Calculated properties

We ran LDA on Mn2PdAu3 (space group Cmmm, orthorhombic) and found that its average DOS within approximately ±0.4 eV of the Fermi level is 0.544 states/eV per atom and its maximum site-projected spin moment is 3.937 Bohr magnetons.